First-principles data

aqueous [Bi(HO2)2(H2O2)(OH)], distorted seesaw, singlet, ligand bound by 2 O and 1 OH, protonated at O ×3 and coordinated O; ligand, in any protonation state: peroxide by ωB97M-V/SMD//B3LYP-D4 with no outer waters -> lowest Wiberg bond order from Bi to the ligand's O 0.57, highest Wiberg bond order from Bi to the ligand's O 0.59, Wiberg bond order from Bi to the ligand's OH 0.10, Bi–OH Wiberg bond index 0.65